Calculated properties

With rev-vdW-DF2, we obtain for substitutional Ni on the In site (Ni_In) in φ-In₂Ag (1 of 16 replaced) a density of states within about 0.4 eV of the Fermi level of 0.410 states/eV per atom.